Calculated properties

According to revTPSS, a sheet of Re3Te2Se2Br (ε_biax = +1.5% in plane) has a CBM depth below vacuum of 5.03 eV.
At the PBEsol+SOC level, a sheet of WSSe (ε_biax = +3.2% in plane) (remark: doubtful) shows a CBM depth below vacuum of 3.87 eV.
According to DFT (PBEsol), a sheet of InSb3Se4Te2 (using the BiSb3Se4Te2 cell parameters) (remark: doubtful) has a CBM depth below vacuum of 4.94 eV.
At the DFT (PBEsol) level, a sheet of SbInSe2Te (remark: doubtful) shows a CBM depth below vacuum of 4.98 eV.
At the rSCAN level, a sheet of SnS2 shows a CBM depth below vacuum of 5.21 eV.
According to HSE06@PBE, a sheet of SnSO4 (ε_biax = +0.5% in plane) has a CBM depth below vacuum of 3.18 eV.
At the DFT (PBEsol) level, a sheet of ordered MoSe0.5Te1.5 (uniaxial strain of +1% parallel to the shortest primitive vector) (remark: doubtful) shows a CBM depth below vacuum of 4.03 eV.
According to DFT (PBEsol), a sheet of ordered Sn0.5Si0.5S0.5Se1.5 (using the SnGeSSe3 cell parameters) (remark: doubtful) has a CBM depth below vacuum of 5.80 eV.